Computed values

Y$_2$Lu$_3$Ge$_3$ in #63; r²SCAN; density ρ: 8.07 g/cc; energy relative to competing phases: -2 meV per atom; cohesive energy: 5.00 eV atom⁻¹; density of states at the Fermi level: 0.46 per eV per atom
germanium dichloride in #14; rev-vdW-DF2; density ρ: 2.87 g/cc
PtTeICl in #11; optB86b-vdW; density ρ: 7.85 g/cc; energy relative to competing phases: -30 meV per atom
SrTl2 in P63/mmc; r²SCAN+rVV10; density ρ: 8.97 g/cc; energy relative to competing phases: -46 meV per atom; cohesive energy: 2.67 eV atom⁻¹; density of states at the Fermi level: 0.17 per eV per atom
chromium(III) fluoride in #167; r²SCAN+U; density ρ: 3.90 g/cc; energy relative to competing phases: -220 meV per atom [experimental value: density = 3.78 g/cm³]
InLiSi$_2$O$_6$ pyroxene; r²SCAN; density ρ: 4.04 g/cc; energy relative to competing phases: 0 meV per atom; cohesive energy: 5.69 eV atom⁻¹
HfSiS in #129; GGA-PBEsol; density ρ: 8.16 g/cc; density of states at the Fermi level: 0.14 per eV per atom
silicon dibromide in #62; r²SCAN+D4; density ρ: 3.16 g/cc; energy relative to competing phases: 44 meV per atom
CaLaH4F in R3m; r²SCAN; density ρ: 3.93 g/cc; cohesive energy: 3.72 eV atom⁻¹
BiAuO2 in R-3m; r²SCAN+rVV10; density ρ: 10.00 g/cc; energy relative to competing phases: 173 meV per atom; cohesive energy: 3.76 eV atom⁻¹
GeBrF in #4; r²SCAN+rVV10; density ρ: 3.96 g/cc; cohesive energy: 3.50 eV atom⁻¹
molybdenum triboride in #166; r²SCAN; density ρ: 6.29 g/cc; energy relative to competing phases: 36 meV per atom; density of states at the Fermi level: 0.27 per eV per atom
LiSbTe$_2$ in #166; r²SCAN+rVV10; density ρ: 5.65 g/cc; energy relative to competing phases: 19 meV per atom; cohesive energy: 2.84 eV atom⁻¹
Be$_2$CuCo in #225; r²SCAN; density ρ: 6.45 g/cc; energy relative to competing phases: 29 meV per atom; cohesive energy: 4.23 eV atom⁻¹; density of states at the Fermi level: 0.23 per eV per atom
TbAlGeTe in P3m1; r²SCAN; density ρ: 6.03 g/cc; energy relative to competing phases: 40 meV per atom
K2PdSe2 in Immm; optB86b-vdW; density ρ: 4.27 g/cc; energy relative to competing phases: -60 meV per atom